Simulation summary

optB88-vdW run on Al3IrRh2Ru3Ti3 (Imm2, orthorhombic) (remark: doubtful: it includes the strain energy of another functional's geometry) finished: energy of mixing from TiRuRhAl and TiRuIrAl in the F-43m structure = 0.466 meV/atom